Calculations on rhombohedral HfV₂O₇ in R3̄ with r2SCAN+U+rVV10 yield a net magnetization of 0.00 Bohr magnetons per atom.

Calculations on phe-BeP₂N₄ with r²SCAN yield a net magnetization of 0.00 Bohr magnetons per atom.

With r2SCAN+rVV10, we obtain for rhombohedral Ca₃NdTbTe₂Se₃ in R3m (remark: 4f moments left out) a net magnetization of 0.00 Bohr magnetons per atom.

Calculations on In4AsP3 in I-42m with r2SCAN+rVV10 yield a net magnetization of 0.00 Bohr magnetons per atom.